Computed values

Compound, Space group, Method, Electronic DOS in a window of about ±0.4 eV centered on the Fermi energy [states/eV per atom]
GaAl₆N₄As₃, R3m, DFT (LDA), 0.183